Computed values

DFT-PBE run on LiAg (No. 166) finished: a-axis length = 2.943 angstrom, lattice parameter c = 13.30 angstrom, crystallographic density Dx = 5.731 g/cm3, mean distance to the closest neighbouring atom = 2.794 angstrom, shortest nearest-neighbor distance = 2.794 angstrom; vs experimental value: LiAg (CsCl type, Pm-3m): density = 5.99 g/cm³
DFT (LDA) run on potassium sulfide (No. 225), (111) facet, 17.2 Å film finished: surface energy = 0.29 J/m2
DFT-PBEsol run on molybdenum diphosphide (No. 36), (010) facet, 5.6 Å film finished: mean distance to the closest neighbouring atom = 2.283 angstrom, extent of the slab's atomic coordinates along the surface normal = 4.547 angstrom, shortest nearest-neighbor distance = 2.201 angstrom
DFT-PBE run on AuGaAl (No. 216), (110) facet, 8.6 Å film finished: mean distance to the closest neighbouring atom = 2.649 angstrom, extent of the slab's atomic coordinates along the surface normal = 7.060 angstrom, shortest nearest-neighbor distance = 2.606 angstrom
PW91+SOC run on AuCu2Bi3 (No. 164) finished: density of electronic states g(E) within roughly 0.4 eV on either side of the Fermi level = 0.441 states/eV per atom
PET-OMat-S+D3(BJ) (machine-learned potential) run on ZrSn3S8 (P2/m) (remark: without LO-TO splitting) finished: highest phonon wavenumber at q = 0 (without LO–TO splitting) = 336 1/cm
vdW-DF-cx run on cubic silicon diphosphide, B(i)^×, 24-atom cell finished: density of electronic states g(E) within roughly 0.4 eV on either side of the Fermi level = 0.104 states/eV per atom
DFT-PBE run on ordered Hf0.25Ti0.75 (No. 123), (110) facet, 4.2 Å film finished: density of electronic states g(E) within roughly 0.2 eV on either side of the Fermi level = 1.432 states/eV per atom